Simulation summary

Ac2O2S (#164) by G₀W₀@r2SCAN => least direct gap by G0W0 from r2SCAN 4.80 eV, excess of the least direct gap over the band gap by G0W0 from r2SCAN 0.17 eV